Computed values

With PET-OMAD-S (machine-learned potential), we obtain for HgZn3Se3Te [Imm2] a compression modulus of 55 GPa.